Calculated properties

We ran DFT-PBE on BaCu2O2 (I41/amd) (remark: without LO-TO splitting) and found that its top zone-centre optical mode is 582 1/cm. We ran DFT-PBEsol on a two-dimensional structure of BiSb₅Se₂Te₇ and found that its calculated direct band gap is 0.838 eV.